Benchmark for Li2SnF6 (P-31m)

### Lattice constant c
| source | value | notes |
|---|---|---|
| HSE06 | 4.582 Å | calculated |
| PBEsol | 4.564 Å | calculated |
| PBE | 4.631 Å | calculated |
| r2SCAN | 4.554 Å | calculated |
| experiment | 4.56 Å | α, Li2ZrF6 type, low-temperature phase |

### Lattice constant a
| source | value | notes |
|---|---|---|
| r2SCAN | 4.924 Å | calculated |
| HSE06 | 4.963 Å | calculated |
| PBE | 5.045 Å | calculated |
| PBEsol | 4.954 Å | calculated |
| experiment | 4.95 Å | α, Li2ZrF6 type, low-temperature phase |